Simulation summary

crystal & symmetry & case & method & result \\
\hline
CaLaSe$_{2}$ & I4$_{1}$/amd & S atom occupying a Se lattice site, substitution level 1/16 & PBEsol & substitutional energy -0.32 eV \\
BaLaPd$_{2}$Ga$_{2}$ & P$\bar{3}$m1 & Co atom occupying a Pd lattice site, substitution level 1/8 & AM05 & average DOS within approximately ±0.4 eV of the Fermi level 0.814 states/eV per atom \\